Calculated properties

We ran HSE06+D3 on trigonal Ba₆Sb₃Te₂F₁₁ (P3m1) and found that its net magnetic moment is 0.00 μB per atom.
We ran hybrid DFT (HSE06) on AgHg2AlSe4 (I-42m) and found that its computed band gap is 0.98 eV.
When hexagonal GaNi₄La (P-6m2) is calculated with DFT (r2SCAN), the resistivity at 300 K is 26.9 μΩ cm.
We ran DFT (r2SCAN) on tetragonal Tl₂ScLa₅ (P4/mmm) and found that its density is 7.65 g/cm³, its cohesive energy is 3.75 eV/atom and its states at Fermi level is 1.235 per eV per atom.